Formula & Symmetry & Theory & Volume [Å³ per atom] \\
\hline
BiSn$_{16}$Be$_8$Mg$_8$P$_{31}$ & P1 & r2SCANh & 22.5 \\